{"formula": "amorphous Si3N4 with 4.3 NH2 and 4.3 NH per nm²", "case": "reaction N-H* + Hf(NEtMe)4 → N-Hf(NEtMe)3* + HNEtMe (Hf(NEtMe)4 = tetrakis(ethylmethylamido)hafnium) at a full inhibitor layer of acetic acid (bound by AcOH + NH2* → C2H3O2* + NH3; 4.3 per nm²), less one molecule per cell,, 1.16 nm² cell", "xc": "r2SCAN+rVV10", "remark": "not checked against measurements; its edge-sharing tetrahedra may be unusually reactive; one patch of a glass that a learned potential made; the slab has a lower form", "transition-state energy (relative to the separated reactants) [eV]": 0.07, "shift of the transition-state energy by the inhibitor (inhibited less uninhibited surface, each at its best site) [eV]": 0.84, "reaction energy (from the separated reactants to the adsorbed products) [eV]": -0.15, "reaction energy (from the separated reactants to the separated products) [eV]": 0.00}
{"formula": "amorphous SiO2 surface with an OH density of 4.1 nm⁻²", "case": "reaction MoOF4 → MoOF3* + F* at a full inhibitor layer of acetic acid (bound by AcOH + OH* → C2H3O2* + H2O; 3.4 per nm²), cell footprint 1.45 nm²", "xc": "optB88-vdW//r2SCAN+rVV10", "remark": "not checked against measurements; one patch of a glass that a learned potential made; the slab has a lower form", "transition-state energy (relative to the separated reactants) [eV]": 0.53, "activation barrier (from the adsorbed state) [eV]": 1.61, "shift of the transition-state energy by the inhibitor (inhibited less uninhibited surface, each at its best site) [eV]": 0.76, "reaction energy (from the separated reactants to the adsorbed products) [eV]": 0.39}
{"formula": "amorphous HfO2 with 6.7 OH per nm²", "case": "reaction MoCl5 → MoCl4* + Cl* at a full inhibitor layer of ethanol (bound by EtOH + OH* → C2H5O* + H2O; 5.9 per nm²), 1.19 nm² cell", "xc": "HSE06-D3(BJ)//r2SCAN+rVV10", "remark": "not checked against measurements; from a constrained structure, not a true saddle; one patch of a glass that a learned potential made", "transition-state energy (relative to the separated reactants) [eV]": 0.24, "shift of the transition-state energy by the inhibitor (inhibited less uninhibited surface, each at its best site) [eV]": 3.14}
{"formula": "W (110), bare", "case": "reaction Mo(PhEt)2 → C16H19Mo* + H* (by C-H scission; Mo(PhEt)2 = bis(ethylbenzene)molybdenum) at a full inhibitor layer of (dimethylamino)trimethylsilane (bound by SiMe3(NMe2) → SiC5H14N* + ½ H2; 2.0 per nm²), less one molecule per cell,, cell footprint 1.48 nm²", "xc": "optB88-vdW//r2SCAN+rVV10", "remark": "not checked against measurements; a structure isn't fully relaxed", "transition-state energy (relative to the separated reactants) [eV]": -1.87, "shift of the transition-state energy by the inhibitor (inhibited less uninhibited surface, each at its best site) [eV]": 1.02, "reaction energy (from the separated reactants to the adsorbed products) [eV]": -2.79}
{"formula": "Ru (0001), bare", "case": "reaction [C4H10O3P]H* + RuCp2 → [C4H10O3P]Ru(C5H5)* + CpH (RuCp2 = bis(cyclopentadienyl)ruthenium) at a full inhibitor layer of butylphosphonic acid (bound by BuPO3H2 → PC4H10O3* + ½ H2; 5.7 per nm²), less one molecule per cell,, cell footprint 1.57 nm²", "xc": "rev-vdW-DF2//r2SCAN+rVV10", "remark": "not checked against measurements; from a constrained structure, not a true saddle; the reference layer relaxed to a lower form", "transition-state energy (relative to the separated reactants) [eV]": 3.18, "activation barrier (from the adsorbed state) [eV]": 3.62}
{"formula": "amorphous Al2O3 with 7.2 OH per nm²", "case": "reaction MoCl5 → MoCl4* + Cl* at a full inhibitor layer of dichlorodimethylsilane (bound by SiMe2Cl2 + H* → SiC2H6Cl* + HCl; 3.6 per nm²), 1.11 nm² cell", "xc": "optB88-vdW//r2SCAN+rVV10", "remark": "not checked against measurements; a surface atom is drawn up, over an unknown barrier; an inhibitor lifts off the surface, over an unknown barrier; includes a rearrangement of the surface; one patch of a glass that a learned potential made; other bonds change too; the slab has a lower form; the top may be a constrained point on the way into the layer", "transition-state energy (relative to the separated reactants) [eV]": 2.72, "shift of the transition-state energy by the inhibitor (inhibited less uninhibited surface, each at its best site) [eV]": 4.30}
{"formula": "Cu (111), bare", "case": "reaction Hf(NMe2)4 → C8H23HfN4* + H* (by C-H scission; Hf(NMe2)4 = tetrakis(dimethylamido)hafnium) at a full inhibitor layer of 3-hexyne (bound by hexyne → C6H9* + ½ H2; 2.7 per nm²), cell footprint 1.48 nm²", "xc": "optB88-vdW//r2SCAN+rVV10", "remark": "not checked against measurements; an unconfirmed saddle; the inhibitors move aside, over an unknown barrier", "transition-state energy (relative to the separated reactants) [eV]": 0.67, "activation barrier (from the adsorbed state) [eV]": 1.51}
{"formula": "a-Zn2SiO4", "case": "reaction Zn-O + H2O → Zn-OH + H-O of one molecule with one Zn-O bond, one representative bond of length 1.9 Å between the attacked Zn (bound to 4 O) and the departing O (bound to 1 Si and 2 Zn, at 113° and 119° to the bond)", "xc": "r2SCAN on r2SCAN+rVV10 geometries", "remark": "barely checked against measurements; a learned potential made the glass; other bonds change too; probably about 0.2 eV too low, to judge by coupled cluster on molecules; the search is unsure in glasses with a metal; the attacked bond doesn't fully break; includes a lasting rearrangement of the glass; a higher saddle may lie on the way", "transition-state energy (relative to the free gas and the empty glass) [eV]": 1.40}